Calculated properties

| crystal | system | theory | result |
|---|---|---|---|
| gas-phase ligand exchange between NbH$_{2}$Cl$_{3}$ and AlH$_{3}$ to form NbH$_{3}$Cl$_{2}$ and AlH$_{2}$Cl | - | ωB97X-D3(BJ) | length of the reacting Nb–Cl bond in the first reactant 2.30 Å; BO_Mayer(Nb–Cl) of the reacting bond in reactant 1 1.08; Nb partial charge in the first reactant (Hirshfeld scheme) 0.67 e; length of the reacting Al–H bond in the second reactant 1.59 Å; Al-H Mayer BO (reacting bond, reactant 2) 0.95; Hirshfeld charge on Al in the second reactant 0.49 e |
| the transition state of the gas-phase ligand exchange NbHCl4 + SiH4 → NbH2Cl3 + SiH3Cl | singlet path | ωB97X-D3(BJ) | interatomic distance R(Nb-Cl) of the cleaving bond 2.52 Å; Mayer bond order of the breaking Nb–Cl bond 0.60; interatomic distance R(Si-H) of the cleaving bond 1.76 Å; Mayer bond order of the breaking Si–H bond 0.33; d(Nb–H) of the forming bond 1.79 Å; MBO(Nb···H) for the bond being formed 0.58 |